Co (cobalt) (P6<sub>3</sub>/mmc), cleavage through a sheet of In on Co sites in the (0001) plane, 4.78 In per nm² or 1 per 4 primitive cells of the plane, neutral cell, cut between atomic planes 1.98 Å apart
functional: RPBE on rescaled PBEsol geometries
remark: the same calculation in PBEsol missed its lab check
change in the relaxed work of separation per In atom (its segregation energy from the crystal to the new surface, negative if it embrittles): -2.18 eV
relative change in the relaxed work of separation (from the pure crystal's): -42.0 %

AlN (aluminum nitride) (P6<sub>3</sub>mc), cleavage through a sheet of In on Al sites in the (10-10) plane, wurtzite structure, 1.62 In per nm² or 1 per 4 primitive cells of the plane, neutral cell, cut between atomic planes 1.79 Å apart, with Al and N outermost on both sides
functional: r2SCAN+rVV10 on r2SCAN geometries
remark: not checked against measurements; may depend on the slab's thickness
change in the relaxed work of separation per In atom (its segregation energy from the crystal to the new surface, negative if it embrittles): -0.65 eV
relative change in the relaxed work of separation (from the pure crystal's): -3.2 %
relaxed work of separation (both faces together): 5.07 J/m²